First-principles data

Fe2O5P (P4122); HSE06; mean altermagnetic splitting in HSE06: 0.358 eV